When monoclinic As3BiMn2Sr2 (space group #8) is calculated with DFT-r2SCAN, the formation energy from the elements is -0.87 eV atom⁻¹.

We ran r2SCAN+rVV10 on monoclinic Bi2BrCuO4 (space group #12) (no spin) and found that its formation energy from the elements is -1.08 eV atom⁻¹.

We ran DFT-PBEsol on monoclinic Au5Pt17Sr3 (space group #12) and found that its formation energy from the elements is -0.32 eV atom⁻¹.

When tetragonal As5Pt8Y7 (space group #123) is calculated with DFT-r2SCAN, the formation energy from the elements is -1.32 eV atom⁻¹.

When monoclinic O7Si2Ti2 (space group #12) (no spin) is calculated with DFT-r2SCAN, the formation energy from the elements is -3.01 eV atom⁻¹.

When CoSn(BO3)2 (space group R-3) is calculated with r2SCAN+U, the formation energy from the elements is -2.21 eV atom⁻¹.

We ran r2SCANh on rhombohedral BaCdO2 (space group #166) and found that its formation energy from the elements is -1.91 eV atom⁻¹.

When cubic O6RbRu2 (space group #227) is calculated with DFT-r2SCAN, the formation energy from the elements is -1.20 eV atom⁻¹.

We ran r2SCAN+rVV10 on rhombohedral F6NiZr (space group #148) and found that its formation energy from the elements is -3.37 eV atom⁻¹.

When tetragonal AlPd6Tl (space group #123) is calculated with DFT-r2SCAN, the formation energy from the elements is -0.41 eV atom⁻¹.

We ran DFT-r2SCAN on tetragonal Ir2LaSiSn (space group #129) and found that its formation energy from the elements is -0.93 eV atom⁻¹.

We ran DFT-r2SCAN on cubic P3Pd (space group #204) and found that its formation energy from the elements is -0.29 eV atom⁻¹.

When ZnHf(BO3)2 (space group R3) is calculated with DFT-PBE, the formation energy from the elements is -2.48 eV atom⁻¹.

When monoclinic KRuSe2 (space group #15) is calculated with DFT-r2SCAN, the formation energy from the elements is -0.68 eV atom⁻¹.

When rhombohedral BaFeO3 (space group #160) is calculated with PBE+U, the formation energy from the elements is -2.18 eV atom⁻¹.

We ran DFT-r2SCAN on LaPd2Ga (space group Cmcm) and found that its formation energy from the elements is -0.84 eV atom⁻¹.

We ran DFT-PBE on β-O3Te and found that its formation energy from the elements is -0.75 eV atom⁻¹. As measured, it has a formation enthalpy of -348 kJ/mol, or -0.902 eV/atom (298 K).

We ran r2SCAN+rVV10 on tetragonal As2CsMn2Na (space group #129) and found that its formation energy from the elements is -0.62 eV atom⁻¹.

We ran DFT-r2SCAN on hexagonal B6LuTi2 (space group #191) and found that its formation energy from the elements is -0.99 eV atom⁻¹.

When monoclinic F13K5Th2 (space group #12) is calculated with DFT-r2SCAN, the formation energy from the elements is -3.73 eV atom⁻¹.

We ran DFT-r2SCAN on V2Re3Mn (space group P-3m1) and found that its formation energy from the elements is -0.25 eV atom⁻¹.

When rhombohedral Co15Cu2Lu2 (space group #166) is calculated with DFT-r2SCAN, the formation energy from the elements is -0.06 eV atom⁻¹.

When orthorhombic HfO3Sr (space group #63) is calculated with DFT-r2SCAN, the formation energy from the elements is -3.55 eV atom⁻¹. Experiment gives HfO3Sr (Pnma) a formation enthalpy of -426.26 kcal/mol (298 K).

We ran r2SCAN+rVV10 on triclinic Cu5I13Ti2 (space group #1) and found that its formation energy from the elements is -0.49 eV atom⁻¹.